First-principles data

tetragonal CuYAs2 (I4/mmm)
functional: DFT (r2SCAN)
reflectance at a wavelength of 450 nm: 44 %
reflectance at a wavelength of 550 nm: 44 %
reflectance at a wavelength of 633 nm: 49 %
reflectance at a wavelength of 650 nm: 50 %